Computed values

Al on Ga's site with added F near the interface of amorphous SiO₂ on amorphous InGaZnO₄ (model 2), in the amorphous InGaZnO₄, 2.3 Å away from interface 1 | DFT-HSE06 (remark: one site in one model; the passivant doesn't stay bonded at the defect; not checked against measurements) | passivation reaction energy (negative if exothermic) exchanging atoms with F2 molecules (Fermi level at mid-gap of amorphous InGaZnO4) -1.77 eV | passivation reaction energy (negative if exothermic) from HF, releasing 1/2 H2 (Fermi level at mid-gap of amorphous InGaZnO4) 1.13 eV
near-interface W_Ga plus F in an a-Al₂O₃/a-InGaZnO₄ stack, in the amorphous InGaZnO₄, 6.7 Å away from interface 1 | DFT-r2SCAN (remark: one site in one model; includes a wider rearrangement of the stack; not checked against measurements) | passivation reaction energy (negative if exothermic) exchanging atoms with F2 molecules (Fermi level at mid-gap of amorphous InGaZnO4) -2.59 eV | passivation reaction energy (negative if exothermic) from HF, releasing 1/2 H2 (Fermi level at mid-gap of amorphous InGaZnO4) 0.23 eV